DFT results

With LAK on r2SCAN geometries, we obtain for an O atom (bonded to 1 Ga and 2 Zn at 1.83 to 1.95 Å) in a-InGaZnO (In:Ga:Zn = 1:3:6) (pristine structure from quench run 2) (remark: such values missed their lab check; a learned potential made the glass; the sign means little, as η is near 1) a ¹⁷O quadrupolar coupling constant C_Q of -3.82 MHz.
With r2SCAN, we obtain for an O atom (bonded to 2 Ga and 2 Zn; 3.54 Å from the defect) at an O vacancy (charge +2; the missing O was bonded to 2 In, 1 Ga and 1 Zn; nearest metals In at 2.3 Å, Zn at 2.4 Å, In at 2.5 Å, Ga at 2.8 Å and Zn at 3.3 Å) in am-InGaZnO4 (remark: such values missed their lab check; a learned potential made the glass) a ¹⁷O quadrupolar coupling constant C_Q of 4.12 MHz and a quadrupole asymmetry parameter η of 0.61.